Computed values

a-In–Ga–Zn–O with cation ratio In:Ga:Zn = 3:1:2, O atom (of a hydroxyl; neighbours In at 2.17 Å (which has 6 O), In at 2.19 Å (5 O); H at 0.981 Å; 0.98 Å from the defect) at interstitial H (charge -1; as a hydroxyl; nearest metals In at 2.6 Å, In at 2.7 Å, In at 3.0 Å, In at 3.0 Å and In at 3.1 Å) by LAK on r²SCAN geometries (remark: such values missed their lab check; a learned potential made the glass; the structure isn't a minimum in HSE06; it may ionize in a larger cell; metals trap two of the electrons, and in HSE06 such forms are almost never as stable as charge +1; includes a lasting rearrangement of the glass) → nuclear quadrupole coupling constant C_Q of ¹⁷O -5.95 MHz, EFG asymmetry parameter η 0.49
the gas-phase reaction CF3I → CF2I + F by CCSD(T)//PBE0-D3(BJ) → bond dissociation enthalpy at 298 K 497.7 kJ mol⁻¹
alpha-Al2O3 (space group R-3c), C on Al's site next to interstitial O, charge -1, C1 symmetry, local vibrational mode: the highest of 3, shared by the defect's O and C by HSE06 at r²SCAN's lattice (remark: its lab check passed, but had no case like this) → harmonic frequency 2061 cm-1
gas-phase DEA channel WF(NH₂) + e⁻ → WF + NH₂⁻ by CCSD(T)//ωB97X-D3(BJ) (remark: not checked against measurements; a ground state's spin is unsure) → 0 K thermochemical threshold energy 3.72 eV
adsorbed Mo monomer on a pseudomorphic W double layer on Ta(110) by RPBE (remark: the same calculation in r2SCAN+rVV10 missed its lab check on metal adatoms; the added element's arrangement is assumed) → atomic adsorption energy with respect to the isolated atom (negative means binding) -4.925 eV
MoSe₂ (bottom)/MoSe₂ (middle)/WSe₂ (top) in AbA CaC AbA registry, sites lettered from the bottom, anions in capitals, strained to a common lattice by r²SCAN+rVV10 (remark: not checked against measurements) → valence band maximum at the Γ point with respect to the top-surface vacuum level -5.240 eV, layer 1 character of the valence-band maximum (bottom layer = 1) 14 %, layer 2 character of the valence-band maximum (bottom layer = 1) 51 %, layer 3 character of the valence-band maximum (bottom layer = 1) 35 %, conduction-band minimum (CBM) located 0.56 of the way from Γ to K, measured from the upper-surface vacuum level -4.024 eV, layer-projected weight of the conduction band minimum (CBM) on layer 1 from the bottom 32 %
gas-phase reaction ZnH(CF3) → Zn + CHF3 by r²SCAN-D4//PBE0-D3(BJ) (remark: not checked against measurements) → molar enthalpy of reaction, Δ_rH_m, at 298 K -25.4 kJ mol⁻¹
Si(100)-p(2×2) (clean, buckled dimers), C atom (bonded to 3 H and Si; one of 3 alike) of intact adsorbed SiHMe3, coverage 0.85 per nm² by PBEsol ΔSCF on r²SCAN+rVV10 geometries (remark: its lab check passed, but had no case like this) → BE(C 1s) relative to E_vac of the surface prior to adsorption (single-line experimental calibration) 289.51 eV
LaPt (space group Cmcm) by TASK (remark: not checked against measurements) → spin-summed Fermi surface area 27.9 Å⁻², Fermi velocity averaged over the Fermi surface 6.71 ×10⁵ m/s, DOS at EF 0.711 states/(eV atom)
one phosphorus atom on free-standing single-layer hexagonal BN containing a single nitrogen vacancy, the relaxed defect's two sides differ, and one is called the upper by HSE06-D3(BJ) on r²SCAN+rVV10 geometries (remark: r2SCAN+rVV10 missed the one such barrier measured; only between two bound sites, not for getting free; leaving the opening costs more; partly strain, at r2SCAN+rVV10's lattice constant) → barrier to pass through the sheet from where it lands (from above) 2.18 eV, barrier to pass through the sheet from where it lands (from below) 2.18 eV
w-AlN, germanium on the nitrogen site, charge +2, spin 3/2, about C3v symmetry, nucleus: N with 4 Al at 1.84 to 1.90 Å, 3.37 Å from the atom with the most spin, mean of 3 alike by r²SCAN on HSE06 geometries (remark: in a test radical the isotropic part was over 25% off the all-electron value) → ¹⁴N isotropic hyperfine coupling constant 2.86 MHz, dipolar hyperfine coupling T of ¹⁴N (A∥ = A_iso + 2T) 0.97 MHz
W (space group Im3̄m), under a constant hydrostatic pressure of 8 GPa, in tension along [111], other stresses relaxed, stress and strain counted from the hydrostatic state by r²SCAN → frequency of the softest non-translational phonon mode in a small supercell under 22.5% tensile strain (negative values denote imaginary modes) 2.38 THz
gas-phase reaction Li(OEt) → Li + OEt by a collision-limit estimate on r²SCAN-D4//PBE0-D3(BJ) (remark: not checked against measurements) → log₁₀ of the upper-bound high-pressure-limit rate coefficient in s⁻¹ at 200 °C -21.6, log₁₀ of the upper-bound high-pressure-limit rate coefficient in s⁻¹ at 300 °C -14.9, log₁₀ of the upper-bound high-pressure-limit rate coefficient in s⁻¹ at 400 °C -10.2
TiN(001)/a-SiO₂/TiN(001) sandwich structure with 1.7 additional oxygen atoms per square nanometre by r²SCAN (remark: one small model of the interface) → Bader charge transfer to the electrode per interface area, in electrons gained -2.21 per nm²
PCl₃ on the Ru(0001) surface covered by one monolayer of H occupying fcc threefold hollows, coverage 0.99 per nm², intact by vdW-DF2 (remark: not checked against measurements) → energy of adsorption, negative when adsorption is favorable -0.15 eV
HF-induced splitting of Si(NH₂)₃-NHBH₂ (SiBN model cluster) at its Si–N bond under aqueous conditions, 3 further explicit waters, etchant at 1 mol/L, associative path by ωB97M-V/SMD//B3LYP-D4 (remark: this method missed its lab check) → ΔE_elec of the reactant complex vs. separated reactants -56.1 kJ mol⁻¹, electronic energy of the first transition state (Si-F bond formation) relative to the separated reactants -46.5 kJ mol⁻¹, electronic energy of INT1 (adduct) relative to the isolated reactants -114.2 kJ mol⁻¹, electronic energy of the second transition state relative to the separated reactants (Si-O forms and 2 H transfers) -40.8 kJ/mol, relative electronic energy of the second intermediate (adduct, separated reactants set to zero) -140.6 kJ mol⁻¹, electronic energy of the third transition state relative to the separated reactants (Si-N breaks and 2 H transfers) -34.2 kJ/mol